Calculated properties

With LAK on r²SCAN geometries, we obtain for an In atom (bonded to 5 O; 3.81 Å from the defect) at interstitial H (charge -1; as H on metal; nearest metals Zn at 1.6 Å, Zn at 1.8 Å, Zn at 2.9 Å, In at 2.9 Å and In at 3.1 Å) in amorphous InZnO_x (In/Zn = 2/1) (remark: such values missed their lab check, which had only other elements; a learned potential made the glass; usually not the lowest form at this charge) a ¹¹⁵In quadrupolar coupling constant C_Q of -248 MHz.
With HSE06 on r²SCAN geometries, we obtain for an In atom (with a share of the trapped electrons; neighbours O at 2.24, 2.25, 2.27 and 2.28 Å; nearest metal In at 2.95 Å; 5.06 Å from the defect) at interstitial H (charge -1; as a hydroxyl; nearest metals Ga at 2.4 Å, Ga at 2.7 Å, In at 2.7 Å, Ga at 2.8 Å and In at 3.2 Å) in amorphous InGaO_x (In/Ga = 1/5) (remark: such values missed their lab check, which had only other elements; a learned potential made the glass; it may ionize in a larger cell; metals trap two of the electrons, and in HSE06 such forms are almost never as stable as charge +1) a ¹¹⁵In quadrupolar coupling constant C_Q of 349 MHz and a quadrupolar asymmetry parameter η<sub>Q</sub> of 0.68.
With LAK on r²SCAN geometries, we obtain for an In atom (bonded to 6 O at 2.12 to 2.27 Å) in In-Ga-Zn oxide (amorphous, 10:1:1 metal atomic ratio) (undefected host, quenched structure no. 7) (remark: such values missed their lab check, which had only other elements; a learned potential made the glass) a ¹¹⁵In quadrupolar coupling constant C_Q of -163 MHz.
With r2SCAN, we obtain for an In atom (bonded to 6 O; 3.91 Å from the defect) at an O vacancy holding one H (charge -1; as H on metal; the missing O was bonded to 3 In; nearest metals In at 1.9 Å, In at 2.0 Å, In at 2.4 Å, In at 3.0 Å and Ga at 3.5 Å) in In-Ga-Zn oxide (amorphous, 3:2:1 metal atomic ratio) (remark: such values missed their lab check, which had only other elements; a learned potential made the glass; metals trap two of the electrons, and in HSE06 such forms are almost never as stable as charge +1; the sign means little, as η is near 1) a ¹¹⁵In quadrupolar coupling constant C_Q of -128 MHz and a quadrupolar asymmetry parameter η<sub>Q</sub> of 0.94.
With HSE06 on r²SCAN geometries, we obtain for an In atom (bonded to 6 O; to 5 O without the defect; 3.58 Å from the defect) at an O vacancy (charge +2; the missing O was bonded to 2 In and 1 Ga; nearest metals Ga at 1.9 Å, In at 2.5 Å, In at 2.8 Å, In at 3.2 Å and In at 3.6 Å) in amorphous InGaO_x (In/Ga = 2/1) (remark: such values missed their lab check, which had only other elements; a learned potential made the glass; includes a lasting rearrangement of the glass) a ¹¹⁵In quadrupolar coupling constant C_Q of -100 MHz.
Calculations on an In atom (with a share of the trapped electrons; neighbours O at 2.06, 2.13, 2.19 and 2.29 Å; nearest metal In at 2.93 Å; 2.93 Å from the defect) at interstitial H (charge -1; as a hydroxyl; nearest metals In at 2.4 Å, In at 2.6 Å, In at 2.6 Å, In at 2.9 Å and In at 2.9 Å) in amorphous In2O3 with LAK on r²SCAN geometries (remark: such values missed their lab check, which had only other elements; a learned potential made the glass; it may ionize in a larger cell; metals trap two of the electrons, and in HSE06 such forms are almost never as stable as charge +1; includes a lasting rearrangement of the glass) yield a ¹¹⁵In quadrupolar coupling constant C_Q of 362 MHz and a quadrupolar asymmetry parameter η<sub>Q</sub> of 0.60.
With r2SCAN, we obtain for an In atom (bonded to 5 O and 1 H; to 6 O without the defect; 2.40 Å from the defect) at interstitial H (charge -1; as H on metal; nearest metals In at 1.8 Å, In at 2.3 Å, In at 2.4 Å, In at 3.6 Å and In at 3.7 Å) in amorphous InZnO_x (In/Zn = 5/1) (remark: such values missed their lab check, which had only other elements; a learned potential made the glass; usually not the lowest form at this charge; includes a lasting rearrangement of the glass) a ¹¹⁵In quadrupolar coupling constant C_Q of -310 MHz and a quadrupolar asymmetry parameter η<sub>Q</sub> of 0.31.
With LAK on r²SCAN geometries, we obtain for an In atom (bonded to 6 O; to 4 O without the defect; 3.11 Å from the defect) at interstitial H (charge -1; as a hydroxyl; nearest metals In at 2.6 Å, In at 2.6 Å, In at 2.7 Å, Ga at 3.1 Å and In at 3.1 Å) in amorphous In-Ga-Zn oxide (In:Ga:Zn = 4:1:1) (remark: such values missed their lab check, which had only other elements; a learned potential made the glass; metals trap two of the electrons, and in HSE06 such forms are almost never as stable as charge +1; includes a lasting rearrangement of the glass) a ¹¹⁵In quadrupolar coupling constant C_Q of -258 MHz.
Calculations on an In atom (bonded to 5 O; to 6 O without the defect; 3.84 Å from the defect) at an O vacancy with one H 2.1 Å away (charge -1; as H on metal; the missing O was bonded to 2 In and 1 Ga; the metals nearest to the vacant site are Ga at 1.5 Å, In at 1.7 Å, In at 2.3 Å, Ga at 3.8 Å and In at 3.9 Å) in In-Ga-Zn oxide (amorphous, 2:1:1 metal atomic ratio) with HSE06 on r²SCAN geometries (remark: such values missed their lab check, which had only other elements; a learned potential made the glass; metals trap two of the electrons, and in HSE06 such forms are almost never as stable as charge +1) yield a ¹¹⁵In quadrupolar coupling constant C_Q of 285 MHz.
With r2SCAN, we obtain for an In atom (bonded to 5 O and 1 H; to 6 O without the defect; 2.29 Å from the defect) at interstitial H (charge -1; as H on metal; nearest metals In at 1.8 Å, In at 2.3 Å, In at 2.7 Å, In at 3.0 Å and Ga at 3.2 Å) in In-Ga-Zn oxide (amorphous, 3:1:1 metal atomic ratio) (remark: such values missed their lab check, which had only other elements; a learned potential made the glass; usually not the lowest form at this charge) a ¹¹⁵In quadrupolar coupling constant C_Q of 267 MHz and a quadrupolar asymmetry parameter η<sub>Q</sub> of 0.82.
Calculations on an In atom (bonded to 5 O; to 6 O without the defect; 3.93 Å from the defect) at an O vacancy with one H 2.2 Å away (charge -1; as H on metal; the missing O was bonded to 1 In, 1 Ga and 1 Zn; the metals nearest to the vacant site are In at 1.6 Å, Ga at 1.7 Å, Zn at 2.5 Å, Zn at 2.7 Å and Ga at 3.7 Å) in amorphous InGaZnO<sub>4</sub> with LAK on r²SCAN geometries (remark: such values missed their lab check, which had only other elements; a learned potential made the glass; metals trap two of the electrons, and in HSE06 such forms are almost never as stable as charge +1) yield a ¹¹⁵In quadrupolar coupling constant C_Q of 155 MHz.
Calculations on an In atom (bonded to 5 O; to 6 O without the defect; 3.38 Å from the defect) at interstitial H (charge -1; as H on metal; nearest metals In at 1.7 Å, In at 2.0 Å, In at 3.0 Å, In at 3.3 Å and In at 3.4 Å) in amorphous In-Ga oxide (In:Ga = 3:1) with r2SCAN (remark: such values missed their lab check, which had only other elements; a learned potential made the glass; usually not the lowest form at this charge) yield a ¹¹⁵In quadrupolar coupling constant C_Q of 270 MHz and a quadrupolar asymmetry parameter η<sub>Q</sub> of 0.23.
With HSE06 on r²SCAN geometries, we obtain for an In atom (bonded to 5 O and 1 H; to 6 O without the defect; 1.97 Å from the defect) at an O vacancy holding one H (charge +1; as H on metal; the missing O was bonded to 3 In and 1 Zn; nearest metals Zn at 1.8 Å, In at 2.2 Å, In at 2.3 Å, In at 2.8 Å and In at 2.9 Å) in amorphous In-Zn oxide (In:Zn = 1:1) (remark: such values missed their lab check, which had only other elements; a learned potential made the glass) a ¹¹⁵In quadrupolar coupling constant C_Q of 265 MHz.
Calculations on an In atom (bonded to 5 O; 3.95 Å from the defect) at interstitial H (charge -1; as H on metal; nearest metals Ga at 1.5 Å, Ga at 2.6 Å, Ga at 2.9 Å, In at 2.9 Å and Ga at 3.0 Å) in amorphous InGaO_x (In/Ga = 1/1) with r2SCAN (remark: such values missed their lab check, which had only other elements; a learned potential made the glass; usually not the lowest form at this charge; includes a lasting rearrangement of the glass) yield a ¹¹⁵In quadrupolar coupling constant C_Q of 184 MHz and a quadrupolar asymmetry parameter η<sub>Q</sub> of 0.38.
Calculations on an In atom (bonded to 6 O; 3.62 Å from the defect) at interstitial H (charge -1; as a hydroxyl; nearest metals Zn at 2.4 Å, In at 2.5 Å, In at 2.5 Å, Ga at 2.7 Å and Ga at 2.7 Å) in amorphous In-Ga-Zn oxide (In:Ga:Zn = 2:3:1) with HSE06 on r²SCAN geometries (remark: such values missed their lab check, which had only other elements; a learned potential made the glass; metals trap two of the electrons, and in HSE06 such forms are almost never as stable as charge +1; the sign means little, as η is near 1) yield a ¹¹⁵In quadrupolar coupling constant C_Q of -109 MHz.
With HSE06 on r²SCAN geometries, we obtain for an In atom (bonded to 5 O; 3.14 Å from the defect) at an O vacancy holding two H (charge +2; as one H on metal and a hydroxyl; the missing O was bonded to 3 In and 1 Zn; nearest metals In at 2.2 Å, In at 2.4 Å, Zn at 2.5 Å, In at 3.1 Å and In at 3.2 Å) in In-Ga-Zn oxide (amorphous, 1:3:6 metal atomic ratio) (remark: such values missed their lab check, which had only other elements; a learned potential made the glass) a ¹¹⁵In quadrupolar coupling constant C_Q of -198 MHz.